DFT results

When S2 Se4 Sn2 Zr1 in P3̄m1, No. 164 is calculated with r²SCAN+rVV10, the enthalpy of formation is -0.86 eV per atom. We ran DFT-PBEsol on CaAgZnAl2 in Imm2 and found that its enthalpy of formation is -0.24 eV per atom. When Y₃Sc₃CuSi₂ (yttrium scandium copper silicide) in P6̄2m, No. 189 is calculated with DFT (LDA) (remark: doubtful: it includes the strain energy of another functional's geometry), the enthalpy of formation is -0.50 eV per atom. We ran optB88-vdW on BaPtGaSn₂ intermetallic in Imm2, No. 44 and found that its enthalpy of formation is -0.63 eV per atom. We ran DFT-PBEsol on Be1 Cd4 S2 Te3 in R3m, No. 160 and found that its enthalpy of formation is -0.44 eV per atom. We ran BEEF-vdW on VS2 in P63mc (remark: doubtful: it relaxed to a cell whose proportions differ from the given one's by over 8%) and found that its enthalpy of formation is -0.89 eV per atom. When ScHfAuZn intermetallic in P4mm, No. 99 is calculated with DFT-PBEsol, the enthalpy of formation is -0.47 eV per atom. When Sc₂GaN₃ (scandium gallium nitride) in C2/m, No. 12 is calculated with RPA@r²SCAN, the enthalpy of formation is -1.42 eV per atom. When InSbNAs in R3m is calculated with DFT-HSE06 (remark: doubtful: it includes the strain energy of another functional's geometry), the enthalpy of formation is 0.46 eV per atom. We ran WC on Au₅BiF₈ (gold bismuth fluoride) in C2/m, No. 12 and found that its enthalpy of formation is -0.88 eV per atom. We ran DFT-r2SCAN on Ag1 Cu1 Fr2 O3 S1 in Cm, No. 8 and found that its enthalpy of formation is -0.78 eV per atom. We ran DFT-r2SCAN on VMoN (vanadium molybdenum nitride) in Imma, No. 74 and found that its enthalpy of formation is -0.68 eV per atom. We ran DFT-r2SCAN on Al5As2Sb3 in R3m and found that its enthalpy of formation is -0.37 eV per atom. When Ag2 Ge1 Hg1 S2 Te2 in C2, No. 5 is calculated with DFT-HSE06, the enthalpy of formation is -0.24 eV per atom. We ran r²SCAN+SOC on SrPd3PtAg in R3m and found that its enthalpy of formation is -0.39 eV per atom. We ran DFT-r2SCAN on Mg4AuAl in I422 and found that its enthalpy of formation is -0.25 eV per atom. When Cu₂Al₃ intermetallic in P3̄m1, No. 164 is calculated with DFT-HSE06, the enthalpy of formation is -0.17 eV per atom. We ran DFT-PBEsol on TaRu₃ intermetallic in P6₃/mmc, No. 194 and found that its enthalpy of formation is -0.17 eV per atom. When Ti₃TaIn₂C₂ (titanium tantalum indium carbide) in P3m1, No. 156 is calculated with DFT-r2SCAN, the enthalpy of formation is -0.77 eV per atom. When ReIr₃ intermetallic in P6₃/mmc, No. 194 is calculated with PET-OMat-S (machine-learned potential), the enthalpy of formation is -0.14 eV per atom. We ran MACE-MPA-0 (machine-learned potential) on TiCu3 in P63/mmc and found that its enthalpy of formation is -0.04 eV per atom. We ran DFT-HSE06 on C5 Si3 Ti2 in I4̄m2, No. 119 and found that its enthalpy of formation is -0.22 eV per atom. We ran PET-OMAD-S (machine-learned potential) on SrLuCuSe2S in Cmc21 and found that its enthalpy of formation is -1.53 eV per atom. We ran r²SCAN-L on PtCu₂Ga intermetallic in P4/mmm, No. 123 and found that its enthalpy of formation is -0.30 eV per atom. When AgTaNbMo₃ intermetallic in Cmm2, No. 35 is calculated with DFT-PBEsol, the enthalpy of formation is 0.10 eV per atom. When Al1 Ga1 S1 Se2 in R3m, No. 160 is calculated with r²SCAN+D3(BJ), the enthalpy of formation is -0.93 eV per atom. When Y₃TiN₄ (yttrium titanium nitride) in Cmmm, No. 65 is calculated with DFT-HSE06 (remark: doubtful: it includes the strain energy of another functional's geometry), the enthalpy of formation is -1.71 eV per atom. We ran DFT-r2SCAN on CaLaRh₂ intermetallic in Fm3̄m, No. 225 and found that its enthalpy of formation is -0.52 eV per atom. When As2 B1 In4 P1 Sb2 in Cm, No. 8 is calculated with PET-MAD-S 1.6+D3(BJ) (machine-learned potential), the enthalpy of formation is -0.13 eV per atom. We ran RPA@r²SCAN on CaLiScIn in F-43m and found that its enthalpy of formation is -0.23 eV per atom. When F3 Ge1 in Fm3̄m, No. 225 is calculated with rSCAN (remark: doubtful: it includes the strain energy of another functional's geometry), the enthalpy of formation is -2.42 eV per atom. When YPdZnGa2 in I-4m2 is calculated with r²SCAN+SOC, the enthalpy of formation is -0.68 eV per atom.